Zr$_{6}$FeNi [I4/mmm] by optPBE-vdW (remark: doubtful: it includes the strain energy of another functional's geometry) => formation enthalpy -0.16 eV per atom